DFT results

## Ca₂Ga₂In in Immm
PBEsol results
atomic volume: 24.2 Å^3/atom

## CsKF₂ in R3̄m, using the RbKF₂ cell parameters
r2SCAN results
computed lowest direct band-gap energy E_dir: 6.579 eV

## Ta₂Ga₅Co in C222
r2SCAN results
atomic volume: 15.2 Å^3/atom

## MnNi5 in Cmmm
HISS results
magnetic moment per atom: 1.49 Bohr magnetons per atom

## TiAg₃ in P6₃/mmc, -2% (0001) biaxial strain
EAM (force field) results
atomic volume: 16.9 Å^3/atom

## LiSr2NSe in P4/mmm
PBEsol results
atomic volume: 21.2 Å^3/atom

## 2H-VS₂
PBEsol+DMFT results
maximum long-time d-shell magnetic moment in the paramagnetic phase: 0.480 μ_B
largest instantaneous d-electron local moment: 1.798 μ_B
quasiparticle mass renormalisation: 1.501

## HfW₃B₄ in Pmm2
LAK results
N(E) within ~0.2 eV of E_F: 0.303 states/eV per atom

## In₄GaP₅ in I4̄
PBEsol results
lowest Γ-point phonon frequency excluding acoustic modes (imaginary reported as negative): 76.01 cm-1

## Cd₃S₂Se in Cmc2₁
PET-OMAD-S (machine-learned potential) results
atomic volume: 25.8 Å^3/atom

## W₃V₂C₅ in P6̄m2
HSE06 results
remark: without LO-TO splitting
highest phonon wavenumber at q = 0 (without LO–TO splitting): 765 cm-1

## HgZn3SeTe2S in Pm
PBEsol results
transverse sound velocity v_t of the polycrystalline aggregate: 1.930 km s⁻¹
elastic Debye temperature θ_D: 218.6 K

## InAlSb2 in R3m, -0.75% biaxial strain in the (0001) plane
LDA results
E(ε) − E(0): 1.177 meV/atom
⟨σ_∥⟩ (tension positive): -0.826 GPa

## Ir2Cu2Ni in C2/m
HSE06 results
magnetic moment per atom: 0.15 Bohr magnetons per atom

## Sc₂ZrPdPt₂ in C2/c
PBEsol results
enthalpy of formation: -1.03 eV/atom

## Ga₇AlS₈ in P3m1
PBEsol+D3 results
computed lowest direct band-gap energy E_dir: 1.788 eV

## Al₄Se₃S₂ in C2/m, using the In₄Se₃S₂ cell parameters
r2SCAN results
mean nearest-neighbor separation: 2.487 Å
mean bond length between the Al site and its 6 nearest neighbours: 2.809 Å

## AgHg₂ScSe₄ in I4̄2m
PBEsol results
enthalpy of formation: -0.55 eV/atom

## RhIn in P213
r2SCAN results
D_calc: 10.60 g/cm3
mean nearest-neighbor separation: 2.714 Å
a: 5.147 Å
mean bond length between the In site and its 13 nearest neighbours: 2.956 Å

## Zn₃PCl₂I in Pm
r2SCAN results
hole eff. mass (directional harmonic avg.): 0.425 m0

## RuAu5 in Cmmm
HSE06 results
remark: doubtful: the cell isn't fully relaxed
computed band gap: 0.00 eV

## LaZnSi in I4̄m2
r2SCAN results
phonon contribution to the basal-plane electrical resistivity at 300 K: 122.8 uOhm cm
phonon-limited resistivity along the c axis at 300 K: 86.70 uOhm cm
electron-phonon coupling parameter: 0.938
electron mean free path at 300 K: 3.216 nm

## HfZr₃V₄Ge₄ in I4mm
PBEsol results
B_0: 163 GPa

## Pt₅Al in P6̄2m, using the Pt₅In cell parameters
r2SCAN results
remark: without LO-TO splitting
highest phonon wavenumber at q = 0 (without LO–TO splitting): 166 cm-1

## Fe2Al in I4/mcm
r2SCAN results
atomic volume: 13.0 Å^3/atom

## Ba₂Sn in I4/mmm
WC results
N(E) within ~0.2 eV of E_F: 1.014 states/eV per atom
Fermi velocity averaged over the Fermi surface: 3.880 10⁵ m/s

## beta-SnTe, uniaxial ε_[110] = +3%, ε_⊥ = 0
PBEsol results
E(ε) − E(0): 6.755 meV/atom
axial stress under uniaxial loading (tensile positive): 2.433 GPa

## RbKBr₂F₂ in Cmcm
HSE06 results
computed band gap: 3.35 eV

## Co4GaAl2Sn in Pmmm
PET-OMat-S (machine-learned potential) results
G_H: 57.58 GPa
Young's modulus E in the Hill approximation: 153.8 GPa
highest Γ-point phonon frequency of the simulation cell: 313.3 cm-1
energy relative to the composition-weighted average of Co₄GaAl₃ and Co₄GaSn₃ in their Pmmm forms: 35.50 meV/atom
ν_H: 0.336
speed of sound (longitudinal, polycrystalline): 5.468 km s⁻¹

## LaTi₂Si₄ in I4/mmm
PBEsol+DMFT results
maximum long-time d-shell magnetic moment in the paramagnetic phase: 0.153 μ_B
largest instantaneous d-electron local moment: 1.641 μ_B
quasiparticle mass renormalisation: 1.137

## Al₂B₄N₅Sb in R3, using the Al₂B₄N₅As cell parameters
LDA results
computed band gap: 2.49 eV

## Mo₃Pb in Pm3̄n
WC results
atomic volume: 16.9 Å^3/atom